{"formula": "free-standing (011)-oriented film of polar orthorhombic HfO2 (Pmn21, 5 cation layers thick)", "case": "indexed on a 3.4 × 5.1 × 3.8 Å cell, at -1.5% biaxial strain, bare, faces named by its polarization as cut", "xc": "one-shot HSE06 on r²SCAN+rVV10 orbitals and geometries", "remark": "not checked against measurements; the film left that phase as it relaxed, and what it became depends on the search", "slab excess energy over the equally strained bulk, divided by the combined area of both faces [J m-2]": 0.682, "energy relative to the unstrained bulk monoclinic (P21/c) phase [meV per cation]": 336.8}
{"formula": "free-standing (001) slab of polar orthorhombic (Pca21) Hf0.5Zr0.5O2 with 8 cation layers", "case": "[001] polar axis, Hf and Zr on alternating atomic planes, pristine surfaces identified by the unrelaxed slab's polarization", "xc": "PBEsol on r²SCAN+rVV10 geometries", "remark": "not checked against measurements; the film left that phase as it relaxed, and what it became depends on the search", "slab energy in excess of the bulk crystal divided by the total area of both surfaces [J m-2]": 1.393, "total energy relative to the bulk m-phase (P21/c) [meV per cation]": 343.2, "vacuum level (VL) offset of the +P face with respect to the −P face [eV]": 0.00}